First-principles data

LaB6 (Pm-3m) (r2SCAN structure) was studied in r²SCAN + Boltzmann transport with a constant mean free path (remark: not checked against measurements), where its orbital contribution to the transverse MR ratio (3-axis avg., B·λ = 100 T·nm) equals 1.1 %, its orbital contribution to the transverse MR ratio (3-axis avg., B·λ = 1000 T·nm) equals 17 %, its longitudinal orbital MR ratio [ρ(B) − ρ(0)]/ρ(0) at Bℓ = 100 T nm, three-axis mean equals 1.2 % and its longitudinal orbital MR ratio [ρ(B) − ρ(0)]/ρ(0) at Bℓ = 1000 T nm, three-axis mean equals 16 %.
Within DLPNO-CCSD(T)/CBS//B3LYP-D4 plus ωB97M-V/SMD solvation, the conversion of HF and Si(OH)(CH2SiH3)3 to SiH3(CH3) and SiF(OH)(CH2SiH3)2 in an aqueous medium (undissociated molecules at 1 mol/L in pure water, no explicit solvent) (remark: checked against only a few measurements; the continuum hydrates HF too weakly) is found to have a ΔG at 25 °C of -136.3 kJ mol⁻¹.
Within r²SCAN+rVV10, one Pd atom on free-standing graphene with a divacancy whose 4 rim atoms each carry one H (at the transition state for passing through) (remark: the spin state depends on the k-mesh) is found to have a m_Hirshfeld(Pd) of 0.00 μ_B and a M_tot of 0 μ_B.
Within optB88-vdW//PBE0-D3(BJ), the gas-phase reaction Al(CH3O)I2 → AlI2 + CH3O (remark: not checked against measurements) is found to have a 298 K enthalpy of reaction of 423.6 kJ mol⁻¹.
tetragonal Hf0.5Zr0.5O2 in P42/nmc with La at 3.12% and Al at 3.12% of the cation sites and O vacancies at 1.56% of the O sites for charge neutrality (stress-free, one quasi-random Hf15Zr15LaAlO63 cell) was studied in r²SCAN+rVV10 (remark: not checked against measurements; the tetragonal cell is distorted, and is tetragonal only on average; the cell is held, and may deform if free), where its tr(ε∞)/3 equals 4.88.
Within PBE0-D3(BJ) on r²SCAN+rVV10 geometries, the reaction Al-O + NH3 → Al-NH2 + H-O of one molecule with one Al-O bond in amorphous HfAl2O5 (mean over 3 typical bonds) (remark: barely checked against measurements; a learned potential made the glass; probably about 0.2 eV too low, to judge by coupled cluster on molecules; the search is unsure in glasses with a metal; at some sites the attacked bond doesn't fully break; at some sites a higher saddle may lie on the way) is found to have a TS energy (relative to the isolated molecule and bare glass) of 2.54 eV.
Within rev-vdW-DF2//r²SCAN+rVV10, the reaction [C5H7O2]* + Mo(MeCp)(CO)2(NO) → [C5H7O2]Mo(MeCp)(CO)(NO)* + CO (Mo(MeCp)(CO)2(NO) = dicarbonyl(methylcyclopentadienyl)(nitrosyl)molybdenum) at a full inhibitor layer of acetylacetone (enol) (bound by Hacac + OH* → C5H7O2* + H2O; 3.6 per nm²) on a-Al2O3 with a surface OH coverage of 7.2 per nm² (1.11 nm² cell) (remark: not checked against measurements; one patch of a glass that a learned potential made; the slab has a lower form) is found to have an energy of the adsorbed products relative to the separated reactants of 0.92 eV and a ΔE, separated reactants → separated products of 0.97 eV.
gaseous BF2(OMe2) (name: (dimethyl ether)difluoroboron) was studied in ωB97M-V//ωB97X-D3(BJ) (remark: not checked against measurements), where its adiabatic electron affinity EA_ad (anion fragments into a weakly bound complex) equals 1.03 eV.
Al on Si's site next to interstitial O in 4H-SiC (P63mc) (4H polytype, charge 0, spin 1/2, on the quasi-cubic site of Si, about Cs symmetry, nucleus: Si with 4 C at 1.87 to 1.89 Å, 4.48 Å from the atom with the most spin, mean of 2 alike) was studied in hybrid DFT (HSE06) (remark: the isotropic part lacks core polarization), where its smallest-magnitude principal value of the ²⁹Si hyperfine tensor equals -8.71 MHz, its ²⁹Si hyperfine parameter A2 (principal values ordered by magnitude) equals -8.83 MHz and its ²⁹Si HF tensor principal value Aii (largest in magnitude) equals -13.1 MHz.
Within PBEsol + Boltzmann transport, MnP-type NiSi(010) under a thin melt-quenched TaN layer (layer of 44 atoms per nm², mean of 2 samples, 114 Å² surface cell) (remark: the same calculation in r2SCAN missed its lab check on pure metals; a learned potential made the layer) is found to have a surface diffuseness 1 − p (0 = fully specular) of 0.919, a direction-averaged (ρ − ρ_bulk)·d per surface of a thick film of 19.98 μΩ cm nm, a (ρ − ρ_bulk)·d per surface of a thick film, current parallel to [100] of 15.18 μΩ cm nm and a (ρ − ρ_bulk)·d per surface of a thick film, current parallel to [001] of 24.78 μΩ cm nm.
the reaction NbCl2* → NbCl* + Cl* on Si-terminated NbSi2(10-12) was studied in rev-vdW-DF2 (remark: this method puts whole depositions too far uphill; the surface itself rearranges), where its energy change of the surface reaction, each species adsorbed on its own equals -0.12 eV.
Within r²SCAN+rVV10, OH on the siloxane-terminated α-quartz SiO2(0001) surface (coverage 0.70 per nm², intact) (remark: a bond of the surface opens) is found to have a shortest O_ads–Si_surf bond distance of 1.61 Å and a largest change in O–H bond distance upon adsorption of -0.015 Å.
Within RPBE on r²SCAN+rVV10 geometries, K single atom on pristine 1T-phase PtS2 monolayer, free-standing (remark: not checked against measurements; assumes that the spin changes freely) is found to have an activation energy for penetration of the sheet from the site where it lands of 5.87 eV.
Within LAK on r²SCAN geometries, an In atom (bonded to 5 O at 2.09 to 2.25 Å) in amorphous phase of In-Ga-Zn-O with 1:4:1 cation stoichiometry (defect-free, quenched sample 1) (remark: such values missed their lab check, which had only other elements; a learned potential made the glass; the sign means little, as η is near 1) is found to have a nuclear quadrupole interaction constant C_Q(¹¹⁵In) of -241 MHz.
Within DFT (r2SCAN), a Zn atom (bonded to 3 O; to 4 O without the defect; 2.33 Å from the defect) at an O vacancy holding one H (charge +1; as H on metal; the missing O was bonded to 1 Ga and 3 Zn; nearest metals Zn at 1.8 Å, Zn at 1.9 Å, Zn at 2.3 Å, Ga at 2.8 Å and Zn at 3.3 Å) in amorphous phase of In-Ga-Zn-O with 1:3:6 cation stoichiometry (remark: not checked against measurements; a learned potential made the glass; without the cell's charged background, about 0.2 eV higher per unit of positive charge; with the core hole its sign may differ) is found to have an initial-state ΔBE(Zn 1s) vs. the Zn mean in the defect-free film of 0.72 eV and an initial-state contribution to the Zn 1s binding energy shift, referenced to the same atom with no defect present of 0.68 eV.
Within DD-r²SCAN, the point defect V_O in bixbyite yttrium oxide (net spin 0 μB at charge 0 and 1 μB at charge -1) (remark: such values missed their lab check) is found to have a vertical electron photoionization energy of the defect in charge state -1 of 1.55 eV.